Simulation summary

1. amorphous InGaZnO4, O atom (bonded to 2 In, 1 Ga and 1 Zn; 2.78 Å from the defect) at interstitial H (charge -1; as a hydroxyl; nearest metals Zn at 2.4 Å, Zn at 2.5 Å, Ga at 2.5 Å, Ga at 2.5 Å and In at 2.8 Å): LAK on r²SCAN geometries (remark: such values missed their lab check; a learned potential made the glass; metals trap two of the electrons, and in HSE06 such forms are almost never as stable as charge +1; the sign means little, as η is near 1) ¹⁷O quadrupole coupling constant (C_Q) 1.77 MHz